crystal & symmetry & case & method & remark & result \\
\hline
FePt4Pd & - & (101) film, about 11 Å thick, with Co for the outermost Pt & r2SCAN & - & N(E) within ~0.2 eV of E$_{F}$ 0.771 states/eV per atom; spin polarization near the Fermi level -41.69 %; largest local spin magnetic moment μ$_{spin}$ 3.338 μ_B \\
CdGe$_{2}$Y$_{2}$ & P4/mbm & Zn replacing Cd ($\mathrm{Zn_{Cd}}$), 1 out of 6 & PBEsol & - & substitutional energy 0.2 eV \\
Al$_{2}$Zr$_{3}$(100) surface & P4$_{2}$/mnm & 3.8 Å thick film & HSE06 & - & vacuum work function 3.8 eV \\
Mn$_{4}$Nb$_{5}$W(101) surface & P4/mmm & 12.0 Å thick film & vdW-DF2 & - & N(E) within ~0.2 eV of E$_{F}$ 0.743 states/eV per atom; spin polarization near the Fermi level -5.83 %; largest local spin magnetic moment μ$_{spin}$ 3.594 μ_B \\
C15 PuRh$_{2}$ & - & - & AM05 & - & N(E) within ~0.4 eV of E$_{F}$ 2.217 states/eV per atom; spin polarization near the Fermi level 75.37 %; largest local spin magnetic moment μ$_{spin}$ 4.969 μ_B \\
AuPt & P4/nmm & - & r2SCAN & - & E$_{form}$ 0.0 eV atom⁻¹ \\
SiTe$_{3}$Y & P$\bar{3}$1m & sheet, layer count 2 & v2-sregTM & - & electron effective mass 0.37 m0 \\
Pd7Te & Fm-3m & Pt substituting for Pd (next to 10 Pd and 2 Te), 14.3% Pt & WC & - & N(E) within ~0.4 eV of E$_{F}$ 1.195 states/eV per atom \\
MoSeTe$_{3}$Zr & P3m1 & Sb replacing Te ($\mathrm{Sb_{Te}}$) (site 3 of 3), 1 out of 12 & LDA & - & N(E) within ~0.4 eV of E$_{F}$ 0.474 states/eV per atom \\
AsB$_{4}$P$_{3}$(11$\bar{2}$0) surface & P3m1 & 8.1 Å thick film & PET-MAD-S 1.6+D3(BJ) (machine-learned potential) & - & surface energy σ 1.9 J/m2 \\
half-Heusler AsHfRh & - & neutral Rh self-interstitial ($\mathrm{Rh_{i}}$), 24 atoms per supercell & r2SCAN & - & M$_{tot}$ per cell 1.074 μ_B; largest local spin magnetic moment μ$_{spin}$ 0.535 μ_B \\
NiAs-type magnesium telluride(11$\bar{2}$0) surface & P6$_{3}$/mmc & 12.5 Å thick film & HSE06 & - & CBM depth below vacuum 3.8 eV \\
BaIrRhB2 & I-4m2 & (100) surface, 5.8 Å film & LDA & doubtful: it includes the strain energy of another functional's geometry & surface energy σ 2.0 J/m2 \\
H$_{2}$SSeY$_{2}$ & P$\bar{3}$m1 & - & HSE06 & - & lattice parameter along the a axis 3.793 angstrom; cell parameter along the c axis 7.598 angstrom; mass density 5.102 g/cm^3; ⟨d$_{NN}$⟩ 2.424 angstrom; shortest interatomic distance 2.190 angstrom \\
Ca$_{2}$N$_{3}$P(001) surface & Cmce & 5.6 Å thick film & AM05 & - & ionization potential 3.7 eV \\
Rb2OsO4 & I-42m & - & r2SCAN & - & electron effective mass 3.24 m0 \\
CoNi$_{4}$Si$_{10}$ & C2/m & neutral Co-on-Si antisite defect ($\mathrm{Co_{Si}}$) (site 1 of 5), 45-atom supercell, elemental reference states & HSE06 & doubtful: it includes the strain energy of another functional's geometry & E$_{f}$ 0.6 eV \\
K2NiF4-type barium orthostannate & - & Ge replacing O ($\mathrm{Ge_{O}}$) (next to 1 Sn), 1 out of 20 & r²SCAN+rVV10 & doubtful: it includes the strain energy of another functional's geometry & substitutional energy 7.8 eV \\
TaMo10 & C2/m & neutral Mo vacancy (site 4 of 5), 33-atom cell & SG4 & - & N(E) within ~0.4 eV of E$_{F}$ 0.645 states/eV per atom \\
LiRhSe$_{2}$ & P$\bar{3}$m1 & - & N12 & - & Debye temperature from elastic wave velocities 300.8 K \\
InLaO & P4/nmm & neutral H at an interstitial site ($\mathrm{H_{i}}$), 24 atoms per supercell & r²SCAN+rVV10 & - & N(E) within ~0.4 eV of E$_{F}$ 0.364 states/eV per atom \\
infinite-layer CaCuO$_{2}$ & - & N replacing O ($\mathrm{N_{O}}$), 1 out of 16 & PBEsol & - & substitutional energy 4.4 eV \\
As$_{4}$SSc$_{5}$ & Immm & - & PBEsol & - & N(E) within ~0.4 eV of E$_{F}$ 0.226 states/eV per atom \\
Zn$_{3}$Zr(0001) surface & P6$_{3}$/mmc & 4.3 Å thick film & r²SCAN+SOC & doubtful & N(E) within ~0.2 eV of E$_{F}$ 0.744 states/eV per atom \\